Calculated properties

a bilayer of α-In2Se3-type In2S3 (fourfold side up) on α-In2Se3-type In2S3 (fourfold side down) in AbBcA AcBbA stacking (at +2% biaxial strain, sites lettered from the bottom, anions in capitals) was studied in rev-vdW-DF2 (remark: not checked against measurements), where its energy relative to AbBcA BaCcB stacking equals 110.86 meV per unit cell and its interlayer spacing between the facing atomic planes equals 3.706 Å.